Simulation summary

DFT (PBEsol) gives NbCuSn (#194) a wavenumber of the lowest-lying optical phonon at the Brillouin zone centre (negative if imaginary) of 77.56 cm-1.